MgFePt$_{2}$ (P4/mmm), under biaxial strain of +1% in the (001) plane
functional: rVV10
N(E) within ~0.2 eV of E$_{F}$: 0.541 states/eV per atom
average Fermi velocity: 4.732 10⁵ m/s
spin polarization near E$_{F}$: -53.68 %
max. atomic spin moment m$_{s}$: 3.097 μB
ΔE vs. the undeformed cell: 1.836 meV atom⁻¹
mean in-plane stress (negative in compression): 1.989 GPa

CrTiCoSi (F-43m)
functional: PBEsol
N(E) within ~0.2 eV of E$_{F}$: 1.067 states/eV per atom
average Fermi velocity: 1.378 10⁵ m/s
spin polarization near E$_{F}$: -88.88 %
isotropic shear modulus μ (Hill approximation): 94.05 GPa
modulus of elasticity (Hill average): 246.9 GPa
elastic stiffness coefficient c$_{11}$: 327.2 GPa